1. Cu2In3Au2 (space group C2/m, No. 12): optPBE-vdW (remark: doubtful: it includes the strain energy of another functional's geometry) formation energy per atom 0.00 eV/atom
2. NaAlSnPbO6 (space group R3, No. 146): HSE12s computed band gap 2.62 eV